First-principles data

FeCoNi2B2 (space group No. 42), (110) face, film thickness 7.3 Å
functional: PBE
specific surface energy: 2.39 J/m^2

InGa2As3 (space group No. 44), (100) face, film thickness 8.1 Å
functional: LDA
specific surface energy: 0.72 J/m^2

L11 NiCu, (10-10) face, film thickness 5.7 Å
functional: PBEsol
specific surface energy: 2.38 J/m^2

tetragonal Cu2HgI4, (101) face, film thickness 10.8 Å
functional: r2SCAN
specific surface energy: 0.11 J/m^2

CdZnS2 (space group P63mc), (10-10) surface, 6.9 Å film
functional: PW91
remark: doubtful: it includes the strain energy of another functional's geometry
specific surface energy: 0.47 J/m^2

In2Ga2AlAs5 (space group R3m), (11-20) surface, 6.2 Å film
functional: PBEsol
specific surface energy: 0.65 J/m^2

Li2GeO3 (space group No. 36), (100) face, film thickness 14.4 Å
functional: PBE+D3
remark: doubtful: it includes the strain energy of another functional's geometry
specific surface energy: 0.86 J/m^2

RuCoGaAl (space group No. 99), (110) face, film thickness 4.2 Å
functional: SevenNet-0 (machine-learned potential)
specific surface energy: 1.84 J/m^2

Ge5STe4 (space group Cm), (010) surface, 8.2 Å film
functional: PBE
remark: doubtful: it includes the strain energy of another functional's geometry
specific surface energy: 0.16 J/m^2

Mo3Ag2 (space group C2/m), (100) surface, 20.4 Å film
functional: r2SCAN
specific surface energy: 2.65 J/m^2

beta-Ge3N4 (space group No. 176), (0001) face, film thickness 7.7 Å
functional: PET-OMat-S (machine-learned potential)
specific surface energy: 1.95 J/m^2

SrMgO2 (space group No. 62), (001) face, film thickness 17.1 Å
functional: r2SCAN
remark: doubtful: it includes the strain energy of another functional's geometry
specific surface energy: 1.12 J/m^2

TaNbN2 (space group No. 187), (11-20) face, film thickness 8.9 Å
functional: PET-OMAD-S (machine-learned potential)
specific surface energy: 2.55 J/m^2

PbCa2F6 (space group No. 164), (10-10) face, film thickness 6.8 Å
functional: PET-MAD-S 1.6+D3(BJ) (machine-learned potential)
specific surface energy: 0.82 J/m^2

PbSn4Se5 (space group No. 139), (110) face, film thickness 9.0 Å
functional: PBEsol
remark: doubtful
specific surface energy: 0.24 J/m^2

trirutile-type MgBi2O6, (100) face, film thickness 9.7 Å
functional: MACE-MPA-0+D3(BJ) (machine-learned potential)
specific surface energy: 1.01 J/m^2

Pb3Ge2Si (space group No. 156), (11-20) face, film thickness 4.5 Å
functional: PET-OMAD-S (machine-learned potential)
specific surface energy: 0.54 J/m^2

Cu2Sb-type Fe2As, (100) face, film thickness 5.5 Å
functional: MACE-MPA-0 (machine-learned potential)
specific surface energy: 1.37 J/m^2

Ta2WMo (space group No. 71), (010) face, film thickness 4.6 Å
functional: EAM (force field)
specific surface energy: 2.18 J/m^2

CdH2 (space group No. 225), (111) face, film thickness 17.5 Å
functional: PBEsol
remark: doubtful: it includes the strain energy of another functional's geometry
specific surface energy: -0.66 J/m^2

Ba2CaMoO6 (space group Fm-3m), (110) surface, 8.9 Å film
functional: SevenNet-l3i5 (machine-learned potential)
specific surface energy: 0.86 J/m^2

SrCo2As2 (space group No. 139), (101) face, film thickness 3.7 Å
functional: r2SCAN
remark: doubtful: it includes the strain energy of another functional's geometry
specific surface energy: 1.09 J/m^2

Hf3P2 (space group No. 62), (010) face, film thickness 5.3 Å
functional: PET-OMat-S (machine-learned potential)
specific surface energy: 1.90 J/m^2

hexagonal Pd2Ge (space group P-62m), (10-10) surface, 17.4 Å film
functional: PBEsol
specific surface energy: 1.56 J/m^2